PBEsol predicts that W impurity at the Sigma 11 (113) symmetric tilt boundary about [11̄0] in fcc Ir (one solute per 0.86 nm² of boundary area) (remark: the same calculation in r2SCAN missed its lab check) has a segregation energy from a substitutional site in bulk Ir (negative if bound) (most stable site) of -0.06 eV.